DFT results

According to DFT (r2SCAN), an O atom (bonded to 1 In and 2 Ga; 2.84 Å from the defect) at interstitial H (charge -1; as H on metal; nearest metals Ga at 1.6 Å, In at 2.0 Å, In at 3.3 Å, Ga at 3.4 Å and Ga at 3.5 Å) in amorphous InGaO_x (In/Ga = 1/5) (remark: such values missed their lab check; a learned potential made the glass; usually not the lowest form at this charge) has a quadrupole coupling C_Q of ¹⁷O of 5.20 MHz and a field-gradient asymmetry η of 0.48.
According to DFT (r2SCAN), an O atom (bonded to 1 In and 3 Zn; 3.49 Å from the defect) at an O vacancy holding one H (charge -1; as H on metal; the missing O was bonded to 1 In and 3 Zn; nearest metals Zn at 1.5 Å, Zn at 1.9 Å, In at 2.2 Å, Zn at 2.7 Å and Zn at 2.9 Å) in amorphous InZnO_x (In/Zn = 1/3) (remark: such values missed their lab check; a learned potential made the glass; it may ionize in a larger cell; metals trap two of the electrons, and in HSE06 such forms are almost never as stable as charge +1) has a quadrupole coupling C_Q of ¹⁷O of 1.06 MHz and a field-gradient asymmetry η of 0.84.
According to DFT (r2SCAN), an O atom (bonded to 2 In, 1 Ga and 1 Zn; to 2 In and 1 Ga without the defect; 2.51 Å from the defect) at interstitial H (charge -1; as H on metal; nearest metals In at 1.9 Å, In at 1.9 Å, Zn at 2.3 Å, In at 2.7 Å and Ga at 3.3 Å) in amorphous In-Ga-Zn oxide (In:Ga:Zn = 3:2:1) (remark: such values missed their lab check; a learned potential made the glass; usually not the lowest form at this charge) has a quadrupole coupling C_Q of ¹⁷O of -1.56 MHz and a field-gradient asymmetry η of 0.13.
According to DFT (r2SCAN), an O atom (bonded to 4 Zn; 3.07 Å from the defect) at interstitial H (charge +1; as a hydroxyl; nearest metals Zn at 2.5 Å, Zn at 2.5 Å, Zn at 2.6 Å, In at 2.7 Å and In at 3.2 Å) in amorphous phase of In-Ga-Zn-O with 2:1:3 cation stoichiometry (remark: such values missed their lab check; a learned potential made the glass; includes a lasting rearrangement of the glass) has a quadrupole coupling C_Q of ¹⁷O of 2.16 MHz and a field-gradient asymmetry η of 0.74.
According to r²SCAN with semicore states, an O atom (bonded to 2 Ga and 1 Zn at 1.83 to 2.11 Å) in amorphous GaZnO_x (Ga/Zn = 2/1) (defect-free, quenched sample 7) (remark: such values missed their lab check; a learned potential made the glass) has a quadrupole coupling C_Q of ¹⁷O of -5.56 MHz.
At the DFT (r2SCAN) level, an O atom (bonded to 3 Ga; 2.84 Å from the defect) at interstitial H (charge -1; as a hydroxyl; nearest metals Ga at 2.4 Å, Ga at 2.5 Å, Ga at 2.7 Å, Ga at 2.9 Å and Ga at 3.2 Å) in Ga2O3 in the amorphous phase (remark: such values missed their lab check; a learned potential made the glass; metals trap two of the electrons; includes a lasting rearrangement of the glass) shows a quadrupole coupling C_Q of ¹⁷O of 6.64 MHz and a field-gradient asymmetry η of 0.34.
At the DFT (r2SCAN) level, an O atom (neighbours Ga at 1.86 Å (which has 4 O), In at 2.12 Å (6 O), In at 2.14 Å (5 O); 2.58 Å from the defect) at interstitial H (charge -1; as H on metal; nearest metals In at 1.8 Å, In at 1.8 Å, Ga at 3.0 Å, Ga at 3.1 Å and In at 3.3 Å) in amorphous InGaO_x (In/Ga = 2/1) (remark: such values missed their lab check; a learned potential made the glass; usually not the lowest form at this charge) shows a quadrupole coupling C_Q of ¹⁷O of 4.39 MHz and a field-gradient asymmetry η of 0.13.
According to DFT (r2SCAN), an O atom (bonded to 2 In and 2 Zn; 3.92 Å from the defect) at interstitial H (charge +1; as a hydroxyl; nearest metals Zn at 2.3 Å, Zn at 2.4 Å, In at 2.5 Å, In at 2.7 Å and Zn at 2.9 Å) in amorphous In-Zn oxide (In:Zn = 1:5) (remark: such values missed their lab check; a learned potential made the glass) has a quadrupole coupling C_Q of ¹⁷O of -1.76 MHz and a field-gradient asymmetry η of 0.69.
At the DFT (r2SCAN) level, an O atom (bonded to 2 In and 2 Zn; 2.99 Å from the defect) at an O vacancy with one H 4.1 Å away (charge -1; as H on metal; the missing O was bonded to 2 Ga and 1 Zn; the metals nearest to the vacant site are In at 2.0 Å, In at 2.1 Å, In at 2.4 Å, Ga at 2.8 Å and Ga at 3.5 Å) in amorphous InGaZnO4 (remark: such values missed their lab check; a learned potential made the glass; it may ionize in a larger cell; metals trap two of the electrons, and in HSE06 such forms are almost never as stable as charge +1) shows a quadrupole coupling C_Q of ¹⁷O of -3.63 MHz and a field-gradient asymmetry η of 0.34.
According to HSE06 on r²SCAN geometries, an O atom (bonded to 1 In, 1 Ga and 1 Zn; 2.76 Å from the defect) at an O vacancy with one H 2.9 Å away (charge -1; as H on metal; the missing O was bonded to 2 In, 1 Ga and 1 Zn; the metals nearest to the vacant site are In at 1.4 Å, Ga at 1.7 Å, In at 2.5 Å, Zn at 2.5 Å and In at 3.6 Å) in amorphous In-Ga-Zn oxide (In:Ga:Zn = 3:1:1) (remark: such values missed their lab check; a learned potential made the glass; metals trap two of the electrons, and in HSE06 such forms are almost never as stable as charge +1) has a quadrupole coupling C_Q of ¹⁷O of 4.31 MHz.
At the LAK on r²SCAN geometries level, an O atom (bonded to 3 Ga; 2.85 Å from the defect) at an O vacancy (charge +2; the missing O was bonded to 3 Ga; nearest metals Ga at 2.2 Å, Ga at 2.6 Å, Ga at 2.6 Å, Ga at 3.1 Å and Ga at 3.2 Å) in amorphous In-Ga oxide (In:Ga = 1:2) (remark: such values missed their lab check; a learned potential made the glass; includes a lasting rearrangement of the glass) shows a quadrupole coupling C_Q of ¹⁷O of 5.04 MHz.
According to LAK on r²SCAN geometries, an O atom (bonded to 2 In, 1 Ga and 1 Zn at 1.93 to 2.21 Å) in amorphous phase of In-Ga-Zn-O with 2:3:1 cation stoichiometry (defect-free, quenched sample 3) (remark: such values missed their lab check; a learned potential made the glass) has a quadrupole coupling C_Q of ¹⁷O of 2.15 MHz.
At the LAK on r²SCAN geometries level, an O atom (bonded to 3 Ga; 3.38 Å from the defect) at interstitial H (charge -1; as a hydroxyl; nearest metals Ga at 2.5 Å, Zn at 2.5 Å, Ga at 2.6 Å, Ga at 2.7 Å and Ga at 2.9 Å) in amorphous GaZnO_x (Ga/Zn = 5/1) (remark: such values missed their lab check; a learned potential made the glass; metals trap two of the electrons) shows a quadrupole coupling C_Q of ¹⁷O of 5.98 MHz.
At the LAK on r²SCAN geometries level, an O atom (bonded to 1 Ga and 3 Zn; 3.48 Å from the defect) at an O vacancy holding one H (charge +1; as H on metal; the missing O was bonded to 2 Ga and 1 Zn; nearest metals Ga at 1.8 Å, Zn at 2.0 Å, Ga at 2.8 Å, Zn at 3.3 Å and Ga at 3.5 Å) in amorphous phase of In-Ga-Zn-O with 1:3:2 cation stoichiometry (remark: such values missed their lab check; a learned potential made the glass; includes a lasting rearrangement of the glass) shows a quadrupole coupling C_Q of ¹⁷O of 4.12 MHz.
According to HSE06 on r²SCAN geometries, an O atom (bonded to 1 In, 1 Ga and 2 Zn; 3.71 Å from the defect) at an O vacancy holding one H (charge +1; as H on metal; the missing O was bonded to 2 In and 1 Zn; nearest metals In at 2.0 Å, Zn at 2.1 Å, In at 2.1 Å, Zn at 2.9 Å and Ga at 3.6 Å) in amorphous In-Ga-Zn oxide (In:Ga:Zn = 2:1:2) (remark: such values missed their lab check; a learned potential made the glass) has a quadrupole coupling C_Q of ¹⁷O of -1.28 MHz.
At the LAK on r²SCAN geometries level, an O atom (bonded to 3 Ga at 1.81 to 1.95 Å) in amorphous phase of In-Ga-Zn-O with 1:4:1 cation stoichiometry (defect-free, quenched sample 8) (remark: such values missed their lab check; a learned potential made the glass) shows a quadrupole coupling C_Q of ¹⁷O of 4.53 MHz.
According to DFT (r2SCAN), an O atom (of a hydroxyl; neighbours In at 2.09 Å (which has 6 O), In at 2.19 Å (5 O); H at 0.976 Å; 0.98 Å from the defect) at interstitial H (charge +1; as a hydroxyl; nearest metals Zn at 2.5 Å, In at 2.6 Å, In at 2.6 Å, In at 3.3 Å and Zn at 3.4 Å) in amorphous In-Ga-Zn oxide (In:Ga:Zn = 4:1:1) (remark: such values missed their lab check; a learned potential made the glass; the sign means little, as η is near 1) has a quadrupole coupling C_Q of ¹⁷O of -6.48 MHz and a field-gradient asymmetry η of 0.97.
At the HSE06 on r²SCAN geometries level, an O atom (bonded to 2 In and 1 Zn; 3.20 Å from the defect) at interstitial H (charge -1; as a hydroxyl; nearest metals Zn at 2.4 Å, In at 2.4 Å, Zn at 2.4 Å, In at 2.5 Å and Zn at 2.9 Å) in amorphous phase of In-Ga-Zn-O with 5:1:6 cation stoichiometry (remark: such values missed their lab check; a learned potential made the glass; the structure isn't a minimum in HSE06; it may ionize in a larger cell; metals trap two of the electrons, and in HSE06 such forms are almost never as stable as charge +1) shows a quadrupole coupling C_Q of ¹⁷O of 4.83 MHz.
At the HSE06 on r²SCAN geometries level, an O atom (bonded to 3 In and 1 Zn; 3.81 Å from the defect) at interstitial H (charge -1; as a hydroxyl; nearest metals Ga at 2.2 Å, Zn at 2.3 Å, In at 2.4 Å, In at 3.0 Å and In at 3.0 Å) in amorphous In-Ga-Zn oxide (In:Ga:Zn = 2:1:1) (remark: such values missed their lab check; a learned potential made the glass; it may ionize in a larger cell; metals trap two of the electrons, and in HSE06 such forms are almost never as stable as charge +1) shows a quadrupole coupling C_Q of ¹⁷O of -3.66 MHz.
At the LAK on r²SCAN geometries level, an O atom (bonded to 2 In and 1 Zn at 1.99 to 2.08 Å) in amorphous phase of In-Ga-Zn-O with 10:1:1 cation stoichiometry (defect-free, quenched sample 5) (remark: such values missed their lab check; a learned potential made the glass) shows a quadrupole coupling C_Q of ¹⁷O of 4.37 MHz.
According to HSE06 on r²SCAN geometries, an O atom (bonded to 1 Ga and 2 Zn; 3.65 Å from the defect) at an O vacancy holding one H (charge +1; as H on metal; the missing O was bonded to 1 In, 1 Ga and 1 Zn; nearest metals Ga at 1.8 Å, Zn at 2.3 Å, In at 2.6 Å, Ga at 3.2 Å and Zn at 3.3 Å) in amorphous In-Ga-Zn oxide (In:Ga:Zn = 1:2:1) (remark: such values missed their lab check; a learned potential made the glass) has a quadrupole coupling C_Q of ¹⁷O of 5.37 MHz.
According to DFT (r2SCAN), an O atom (bonded to 3 In and 1 Zn; to 4 In without the defect; 3.18 Å from the defect) at interstitial H (charge -1; as H on metal; nearest metals In at 1.9 Å, In at 1.9 Å, In at 3.2 Å, In at 3.2 Å and In at 3.5 Å) in amorphous In-Zn oxide (In:Zn = 5:1) (remark: such values missed their lab check; a learned potential made the glass; usually not the lowest form at this charge; includes a lasting rearrangement of the glass) has a quadrupole coupling C_Q of ¹⁷O of 3.31 MHz and a field-gradient asymmetry η of 0.28.
According to r²SCAN with semicore states, an O atom (bonded to 2 In and 1 Ga at 1.85 to 2.09 Å) in amorphous In-Ga oxide (In:Ga = 1:1) (defect-free, quenched sample 5) (remark: such values missed their lab check; a learned potential made the glass) has a quadrupole coupling C_Q of ¹⁷O of 5.88 MHz.
At the r²SCAN with semicore states level, an O atom (bonded to 3 In and 1 Zn at 2.10 to 2.20 Å) in amorphous InZnO_x (In/Zn = 2/1) (defect-free, quenched sample 6) (remark: such values missed their lab check; a learned potential made the glass) shows a quadrupole coupling C_Q of ¹⁷O of -2.14 MHz.